Calculated properties

Compound; Space group; Theory; Remark; top zone-centre optical mode [cm⁻¹]
Pb3SSeTe; P2_1/m; PET-MAD-S 1.6 (machine-learned potential); without LO-TO splitting; 244
Mn-Co-Ni compound Mn4Co3Ni; P4/mmm; MEAM (force field); without LO-TO splitting; 282
LaPtPdAl2; P4/nmm; PET-MAD-S 1.6 (machine-learned potential); without LO-TO splitting; 280
HgZn3STe3; P3m1; DFT-PBEsol; without LO-TO splitting; 303
In5As2Sb3; C2/m; DFT-PBEsol; without LO-TO splitting; 144
Pt-Ni-Al compound Pt6Ni5Al; C2/m; PET-OMat-S (machine-learned potential); without LO-TO splitting; 302
Pt-Ni compound PtNi8; I4/mmm; DFT-PBEsol; without LO-TO splitting; 283
SrCaNiZn; R3m; MACE-MPA-0 (machine-learned potential); without LO-TO splitting; 191